DFT results

## GeSi<sub>7</sub>C<sub>4</sub> (#156)
rev-vdW-DF2 results
E<sub>f</sub>: 0.16 eV atom⁻¹

## InAl<sub>2</sub> (#164)
DFT (PBE) results
E<sub>f</sub>: 0.16 eV atom⁻¹